DFT results

[r2SCAN-D4//ωB97X-D3(BJ)] an intermediate of the gas-phase ligand exchange ReCl5 + Al(CH3)3 → Re(CH3)Cl4 + Al(CH3)2Cl, triplet, with both the old and the new bonds (remark: not checked against measurements; strong spin-orbit coupling is left out): H − H(separated reactants) at 298 K = -99.2 kJ/mol
[PBE0-D3(BJ)//ωB97X-D3(BJ)] ligand-exchange intermediate for Sc(CH3)2Br(g) + Al(CH3)3(g) → Sc(CH3)3(g) + Al(CH3)2Br(g), spin multiplicity 1, containing both the breaking and the forming bonds (remark: not checked against measurements): H − H(separated reactants) at 298 K = -138.9 kJ/mol
[r2SCAN-D4//ωB97X-D3(BJ)] product adduct in the gas-phase ligand-exchange reaction of RhCl3 with SiH(CH3)3 to give RhHCl2 and SiCl(CH3)3, in the singlet electronic state (remark: not checked against measurements; a ground state's spin is unsure): H − H(separated reactants) at 298 K = -191.8 kJ/mol
[r2SCAN-D4//ωB97X-D3(BJ)] reactant complex of the gas-phase abstraction Cu(iPr-amd) + O → Cu(CH3CH(CH2)NC(CH3)NCH(CH3)CH3) + OH, triplet; iPr-amd: N,N'-diisopropylacetamidinate (remark: not checked against measurements): H − H(separated reactants) at 298 K = -326.1 kJ/mol
[r2SCAN-D4//ωB97X-D3(BJ)] gas-phase adduct of Ti(OH)2F2 with H2O preceding protonolysis to Ti(OH)3F and HF, in the singlet electronic state (remark: not checked against measurements): H − H(separated reactants) at 298 K = -43.4 kJ/mol
[ωB97M-V//ωB97X-D3(BJ)] intermediate of the gas-phase ligand exchange Hf(N(CH3)2)4 + Al(CH3)2Cl → Hf(N(CH3)2)3Cl + Al(N(CH3)2)(CH3)2, spin multiplicity 1, containing both the breaking and the forming bonds (remark: not checked against measurements): H − H(separated reactants) at 298 K = -168.9 kJ/mol
[ωB97M-V//ωB97X-D3(BJ)] reactant complex (RC) for the ligand-exchange reaction MoH(O)2Cl + BH3 → MoH2(O)2 + BH2Cl in the gas phase, in the singlet electronic state (remark: not checked against measurements): H − H(separated reactants) at 298 K = -138.1 kJ/mol
[ωB97M-V//ωB97X-D3(BJ)] reactant complex of the gas-phase abstraction Cu(iPr-amd) + NH2 → Cu(CH3CH(CH3)NC(CH3)NC(CH3)CH3) + NH3, doublet; iPr-amd: N,N'-diisopropylacetamidinate (remark: not checked against measurements): H − H(separated reactants) at 298 K = -185.4 kJ/mol
[PBE0-D3(BJ)//ωB97X-D3(BJ) (ωB97X-V for some structures)] the product complex of the gas-phase ligand exchange WH2(O)F2 + BH3 → WH3(O)F + BH2F, singlet (remark: not checked against measurements): H − H(separated reactants) at 298 K = -129.0 kJ/mol
[ωB97M-V//ωB97X-D3(BJ)] reactant complex of the gas-phase protolysis Nb((CH3)3CN)(N(CH3)2)3 + CH3CH(CH3)OH → Nb(CH3CH(CH3)O)((CH3)3CN)(N(CH3)2)2 + HN(CH3)2, in the singlet electronic state (remark: not checked against measurements): H − H(separated reactants) at 298 K = -35.5 kJ/mol
[ωB97M-V//ωB97X-D3(BJ)] intermediate species in the gas-phase formation of Hf(SiHClF)F3 from HfF4 and SiHCl via insertion, spin multiplicity 1, containing both the breaking and the forming bonds (remark: not checked against measurements): H − H(separated reactants) at 298 K = -111.5 kJ/mol
[ωB97M-V//ωB97X-D3(BJ)] an intermediate of the gas-phase reaction CoCp(CO)2 + SiF(OSiH3)3 → CoF(CO)2 + Si(OSiH3)3(cyclo[CHCHCHCHCH]), singlet, with both the old and the new bonds; second reactant: a molecular model of a fluoride; surface modeled: silica (remark: not checked against measurements): H − H(separated reactants) at 298 K = 188.6 kJ/mol
[r2SCAN-D4//ωB97X-D3(BJ)] ligand-exchange intermediate for Sc(CH3)Br2(g) + Al(CH3)3(g) → Sc(CH3)2Br(g) + Al(CH3)2Br(g), spin multiplicity 1, containing both the breaking and the forming bonds (remark: not checked against measurements): H − H(separated reactants) at 298 K = -141.9 kJ/mol
[ωB97M-V//ωB97X-D3(BJ)] product adduct in the gas-phase ligand-exchange reaction of Rh(CH2CHCH2)3 with TiCl4 to give Rh(CH2CHCH2)2Cl and Ti(CH2CHCH2)Cl3, in the singlet electronic state (remark: not checked against measurements): H − H(separated reactants) at 298 K = -37.2 kJ/mol
[ωB97M-V//ωB97X-D3(BJ)] reactant complex (RC) for the ligand-exchange reaction MoO2Cl2 + Ga(CH3)3 → MoO2(CH3)Cl + Ga(CH3)2Cl in the gas phase, in the singlet electronic state (remark: not checked against measurements): H − H(separated reactants) at 298 K = -25.5 kJ/mol
[PW6B95-D3(BJ)//ωB97X-D3(BJ)] the reactant complex of the gas-phase protolysis WOCl4 + HN(CH3)2 → WO(N(CH3)2)Cl3 + HCl, singlet (remark: not checked against measurements): H − H(separated reactants) at 298 K = -102.1 kJ/mol
[PW6B95-D3(BJ)//ωB97X-D3(BJ)] ligand-exchange intermediate for In(CH3)Cl2(g) + Al(CH3)3(g) → In(CH3)2Cl(g) + Al(CH3)2Cl(g), spin multiplicity 1, containing both the breaking and the forming bonds (remark: not checked against measurements): H − H(separated reactants) at 298 K = -95.1 kJ/mol
[PW6B95-D3(BJ)//ωB97X-D3(BJ)] reactant complex (RC) for the ligand-exchange reaction VCl4 + AlH(CH3)2 → VHCl3 + Al(CH3)2Cl in the gas phase, spin doublet (remark: not checked against measurements): H − H(separated reactants) at 298 K = -26.7 kJ/mol
[r2SCAN-D4//ωB97X-D3(BJ)] reactant complex (RC) for the ligand-exchange reaction GaH2F + BH3 → GaH3 + BH2F in the gas phase, in the singlet electronic state (remark: not checked against measurements): H − H(separated reactants) at 298 K = -141.3 kJ/mol
[r2SCAN-D4//ωB97X-D3(BJ)] product complex of the gas-phase ligand exchange Hf(N(CH3)2)3Cp + Si2H6 → HfH(N(CH3)2)2Cp + CH3N(CH3)SiH2SiH3, in the singlet electronic state (remark: not checked against measurements): H − H(separated reactants) at 298 K = 12.3 kJ/mol
[PBE0-D3(BJ)//ωB97X-D3(BJ)] the reactant complex of the gas-phase abstraction Nb((CH3)3CN)(N(CH3)2)3 + OH → Nb((CH3)3CN)(CH3NCH2)(N(CH3)2)2 + H2O, doublet (remark: not checked against measurements): H − H(separated reactants) at 298 K = -200.6 kJ/mol
[PW6B95-D3(BJ)//ωB97X-D3(BJ)] intermediate of the gas-phase reaction Hf(CH3O)3Cp + Si(OH)3(Si(OH)3) → Hf(Si(OH)3)(CH3O)2Cp + Si(OH)3(OCH3), singlet, whose only reacting bonds are the old Hf-O and the new Si-O; second reactant: a molecular model of an oxygen vacancy, which is an Si-Si bond; surface modeled: silica (remark: not checked against measurements): H − H(separated reactants) at 298 K = -41.0 kJ/mol
[ωB97M-V//ωB97X-D3(BJ)] the reactant complex of the gas-phase ligand exchange SiH3Br + AlH3 → SiH4 + AlH2Br, singlet (remark: not checked against measurements): H − H(separated reactants) at 298 K = -33.4 kJ/mol
[PBE0-D3(BJ)//ωB97X-D3(BJ)] reactant complex of the gas-phase protolysis Sc(acac)3 + HI → Sc(acac)2I + Hacac, singlet; Hacac: acetylacetone (enol), acac: acetylacetonate (remark: not checked against measurements): H − H(separated reactants) at 298 K = -26.6 kJ/mol